Simulation summary

Task: estimate the r2SCAN-D4/SMD//B3LYP-D4 result for Si–N bond scission by N(CH3)4⁺/OH⁻ in water for the Si(NH2)2(OH)-NH2 cluster model of silicon nitride (3 further explicit waters, etchant at 1 mol/L, its parts already together, associative path) (remark: this method missed its lab check).
Answer: G(reactant complex) − G(separated reactants) at 25 °C -4.5 kJ mol⁻¹, ΔG at 25 °C from the separated reactants to the first transition state (Si–O bond formation with hydrogen transfer) 59.1 kJ mol⁻¹, ΔG of the first intermediate (adduct) vs. separated reactants at 25 °C 24.1 kJ mol⁻¹, Gibbs energy ΔG of transition state 2 (transfer of hydrogen) relative to the infinitely separated reactants at 25 °C 26.0 kJ mol⁻¹, Gibbs energy ΔG of the 2nd intermediate (addition complex) relative to the infinitely separated reactants at 25 °C -0.9 kJ mol⁻¹ and Gibbs free energy of TS3 (Si-N bond cleavage and H transfer) relative to the separated reactants at 25 °C -3.5 kJ mol⁻¹

Task: estimate the ωB97M-V/C-PCM//B3LYP-D4 result for Ti-O bond scission in TiF3-OSi(OH)3 (Ti silicate cluster model) by H2O2 in water without O-O bond cleavage (3 further explicit waters, etchant at 1 mol/L, a path on which the metal first binds the new group) (remark: this method missed its lab check; includes the metal's uptake of water; the metal may hold too few waters; forms with a further bridge, which can be much lower, were left out).
Answer: G(reactant complex) − G(separated reactants) at 25 °C -47.3 kJ mol⁻¹, Gibbs free energy change at 25 °C from the separated reactants to transition state 1 (Ti-O bond-forming step) -14.3 kJ mol⁻¹, free energy of intermediate 1 (bond not yet cleaved, new ligand other than water bound to the metal) at 25 °C with respect to the separated reactants -45.2 kJ mol⁻¹, Gibbs free energy change at 25 °C from the separated reactants to the second intermediate, with the bond intact and a new non-water ligand on the metal center -0.3 kJ mol⁻¹, ΔG(separated reactants → Int3, 25 °C) with the bond unbroken and a new metal-bound group other than H₂O -41.1 kJ mol⁻¹ and free energy of the fourth intermediate referenced to the isolated reactants, bond still whole with a new group other than water on the metal, T = 25 °C -14.3 kJ mol⁻¹

Task: estimate the LC-ωPBE-D3(BJ)/SMD//B3LYP-D4 result for aqueous-phase Si–N bond cleavage by H2O in the silicon nitride model cluster SiF3-NHSiH3 (6 further explicit waters, in pure water, associative path) (remark: this method missed its lab check).
Answer: G(reactant complex) − G(separated reactants) at 25 °C 26.8 kJ mol⁻¹, ΔG of the first intermediate (adduct) vs. separated reactants at 25 °C -2.1 kJ mol⁻¹, Gibbs energy ΔG of transition state 2 (transfer of hydrogen) relative to the infinitely separated reactants at 25 °C 0.8 kJ mol⁻¹, Gibbs energy ΔG of the 2nd intermediate (addition complex) relative to the infinitely separated reactants at 25 °C -19.9 kJ mol⁻¹ and relative Gibbs energy of the post-reaction complex (25 °C, separated reactants as zero) -45.7 kJ mol⁻¹

Q: What does PBE0-D3(BJ)/SMD//B3LYP-D4 give for the aqueous cleavage of the Ge-Ge bond of GeH-Ge at a corner of a ten-atom cage cut from germanium and capped with H, as on a (111) face (a cluster model of germanium) by water (3 further explicit waters, in pure water, direct path with no adduct) (remark: this method missed its lab check)?
A: The G(reactant complex) − G(separated reactants) at 25 °C is 13.5 kJ mol⁻¹, the free energy at 25 °C of the bond-cleaved intermediate with a new group on the centre, relative to the isolated reactants is 152.8 kJ mol⁻¹, the Gibbs energy ΔG of transition state 2 (transfer of hydrogen) relative to the infinitely separated reactants at 25 °C is 151.7 kJ mol⁻¹ and the relative Gibbs energy of the post-reaction complex (25 °C, separated reactants as zero) is 60.9 kJ mol⁻¹.

Task: estimate the ωB97M-V/SMD//B3LYP-D4 result for the aqueous oxidation of the Si-Si bond of Si(OH)3-Si(SiH3)2GeH3 (a cluster model of SiGe) by peracetic acid (3 further explicit waters, etchant at 1 mol/L, multistep oxidation) (remark: this method missed its lab check).
Answer: G(reactant complex) − G(separated reactants) at 25 °C 10.8 kJ mol⁻¹, ΔG at 25 °C from the separated reactants to the first transition state (Si–O bond formation with hydrogen transfer) 68.5 kJ mol⁻¹, ΔG of the first intermediate (adduct) vs. separated reactants at 25 °C 59.3 kJ mol⁻¹, Gibbs energy ΔG of the 2nd intermediate (addition complex) relative to the infinitely separated reactants at 25 °C 41.1 kJ mol⁻¹, ΔG of TS3 relative to separated reactants (Si–O formation, Si–Si and O–O scission, H transfer, 25 °C) 65.7 kJ mol⁻¹ and relative Gibbs energy of the post-reaction complex (25 °C, separated reactants as zero) -506.8 kJ mol⁻¹

Task: estimate the PBE0-D3(BJ)/SMD//B3LYP-D4 result for the aqueous cleavage of the Si-O bond of Si(OH)3-OH by water (helped by acetic acid) (3 further explicit waters, etchant at 1 mol/L, associative path) (remark: this method missed its lab check).
Answer: G(reactant complex) − G(separated reactants) at 25 °C 7.8 kJ mol⁻¹, Gibbs free energy of the first transition state (Si-O bond formation and 2 H transfers) relative to the separated reactants at 25 °C 64.8 kJ mol⁻¹, Gibbs free energy of the intermediate (adduct) relative to the separated reactants at 25 °C 53.1 kJ mol⁻¹, ΔG of TS2 vs. separated reactants (Si–O cleavage, 25 °C) 56.2 kJ mol⁻¹ and relative Gibbs energy of the post-reaction complex (25 °C, separated reactants as zero) 10.9 kJ mol⁻¹

Q: What does r2SCAN-D4/SMD//B3LYP-D4 give for Si–Si bond scission in Si(SiH3)(OH)2-SiH3 (Si cluster model) by aqueous HF in the presence of HCl (3 further explicit waters, etchant at 1 mol/L, its parts already together, associative path) (remark: this method missed its lab check)?
A: The G(reactant complex) − G(separated reactants) at 25 °C is 11.4 kJ mol⁻¹.

Q: What does PBE0-D3(BJ)/SMD//B3LYP-D4 give for the aqueous cleavage of the Ge-H bond of GeH2(GeH3)-H (a cluster model of germanium) by HF with H3O⁺ (3 further explicit waters, etchant at 1 mol/L, its parts already together, direct path with no adduct) (remark: this method missed its lab check)?
A: The G(reactant complex) − G(separated reactants) at 25 °C is 27.3 kJ mol⁻¹, the ΔGTS relative to the free reactants at 25 °C (Ge–F formed, Ge–H broken, 3 H transferred) is 130.0 kJ mol⁻¹ and the relative Gibbs energy of the post-reaction complex (25 °C, separated reactants as zero) is 18.7 kJ mol⁻¹.